formula & space group & functional & density of states at the Fermi level [per eV per atom] \\
\hline
tetragonal CMgRuSc$_{2}$ & P4/mmm & DFT-r2SCAN & 0.33 \\
orthorhombic Ca$_{3}$FSb$_{2}$ & Pnma & r²SCAN+rVV10 & 0.15 \\